We ran r2SCAN ΔSCF on r2SCAN+rVV10 geometries on a surface Zr atom (bonded to 2 H and 6 O; 1.7 Å below the adsorbate-free surface's top heavy atom) beside intact adsorbed SiH3(NiPr2) on hydroxylated (-111) surface of monoclinic ZrO2 with 4.5 bridging OH groups per nm² (coverage 0.75 per nm²) (remark: its lab check passed, but had no case like this; a bond of the surface opens; less sure for a transition metal in a compound) and found that its core-level Zr 3d5/2 binding-energy shift (relative to the substrate's own line) is -0.47 eV, its initial-state part of the Zr 3d5/2 shift (relative to the substrate's own line) is -0.36 eV and its final-state (screening) part of the Zr 3d5/2 shift (relative to the substrate's own line) is -0.11 eV.